Task: estimate the r2SCAN+U result for Co2Fe3Sn(PO4)6 in P1, #1.
Answer: worst-axis ρ0λ 639 ×10⁻¹⁶ Ω m² and current spin polarization -99 %

Q: What does r²SCAN give for Y4AgAl in P4/mmm?
A: The shortest Y–Al bond length is 3.14 Å and the shortest Y–Ag bond length is 3.15 Å.

Task: estimate the r²SCAN result for La2AgAl2 in C2/m, #12.
Answer: lightness (L*) 80, CIE a* 1, color parameter b* 1 and chroma C* 1

Task: estimate the r2SCAN+rVV10 shifted to the HSE06 gap result for C11H11ClN4O2 in Cc, #9.
Answer: n (λ = 589 nm, E at 36° to a) 1.63, n (λ = 589 nm, E at 23° to c) 1.91 and refractive index along the b axis at 589 nm 2.01